We ran HISS+SOC on Pb1 Se4 Sn2 Zn1 (space group C2/m) (in the PbCdSn2Se4 lattice) and found that its computed band gap E_g is 0.6 eV.

When Mo1 Pt2 (space group Immm) ((100) in-plane biaxial strain of +1.6%) is calculated with vdW-DF-cx, the computed band gap E_g is 0.0 eV.

We ran hybrid DFT (HSE06) on Al1 Cu1 (space group P6/mmm) and found that its computed band gap E_g is 0.0 eV. When Al1 Cu1 (C2/m) is measured, the band gap is 0 eV (metallic, no gap).

When SnCuGe (space group F-43m) is calculated with MS0, the computed band gap E_g is 0.0 eV.

When Al3 V1 Zr2 (space group R-3m) (under uniaxial strain of +1.2% in the [0001] direction) is calculated with DFT (PBEsol), the computed band gap E_g is 0.0 eV.

We ran DD-RSH-CAM on K2 O3 Pd1 (space group C2/m) and found that its computed band gap E_g is 3.3 eV.

When Cu2 Ge1 Se2 Te2 Zn1 (space group Fmm2) is calculated with hybrid DFT (HSE06) (remark: doubtful), the computed band gap E_g is 0.2 eV.

When C1 Ge5 Si6 (space group P31m) is calculated with hybrid DFT (HSE06), the computed band gap E_g is 0.7 eV.

When CaF2 (calcium fluoride) (space group P4_2/mnm) is calculated with hybrid DFT (HSE06), the computed band gap E_g is 8.9 eV. In experiments on CaF2 (Fm-3m), the band gap is 12.0 eV (298 K).

When As1 Ga4 N3 (space group P3m1) is calculated with N12-SX, the computed band gap E_g is 0.0 eV.

When As1 B5 N2 P2 (space group I-4m2) (under uniaxial strain of -3% in the [001] direction) is calculated with r²SCAN50, the computed band gap E_g is 3.4 eV.

When Ag2 Si1 (space group R-3m) is calculated with DFT (PBEsol), the computed band gap E_g is 0.0 eV.